Computed values

## LiAgZnSiSe₄ (I-4)
HISS+SOC results
electron effective mass m*: 0.21 m₀

## Cs₃KAu₂P₂ (Pm)
HSE06 results
remark: doubtful
electron effective mass m*: 0.39 m₀

## Li2TlGaTe4 (I-4)
LDA results
remark: doubtful
electron effective mass m*: 0.41 m₀

## Sr4Sb2O (I4mm)
TASK results
electron effective mass m*: 0.26 m₀

## TaNbO₂Br₄I₂ (Cm)
PBEsol results
remark: doubtful
electron effective mass m*: 3.99 m₀

## RbIrS2 (R-3m)
PBEsol results
electron effective mass m*: 0.35 m₀

## KIrS₂ (P-3m1)
PBEsol results
electron effective mass m*: 0.43 m₀

## Be₂Zn₅S₅Te₂ (R3m)
r2SCAN results
electron effective mass m*: 0.22 m₀

## K₂ThSnS₄ (P2/m)
WC results
electron effective mass m*: 0.92 m₀

## K₃Ta₂BiO₉ (P-3m1)
mBJ results
electron effective mass m*: 0.46 m₀

## AlGa₃SiO₈ (Cm)
r2SCAN+D3(BJ)-ATM results
electron effective mass m*: 0.35 m₀

## MgZnSe₂ (Cm)
r2SCAN+D3(BJ)-ATM results
electron effective mass m*: 0.17 m₀